First-principles data

crystal, space group, case, method, result, measured
beta-GaN, -, "(110) surface, thickness t = 6.4 Å", PBE0@PBE, ionization potential (IP) 7.0 eV, GaN (P63mc): ionisation energy = 7.5 eV (p-type; sum of electron affinity and band gap)
SnGe3Si8, P3m1, "Al substituting for Si (site 4 of 8), 1 in 24", PET-OMat-S (machine-learned potential), substitution energy E_sub 0.3 eV, -
ZrOs2, P63/mmc, "(10-10) surface, 9.0 Å film", PBEsol, WF 4.1 eV, -
NbW2S4Se2, Cm, -, LDA, "near-Fermi-level density of states (DOS, window half-width ≈ 0.2 eV) 0.336 states/eV per atom", -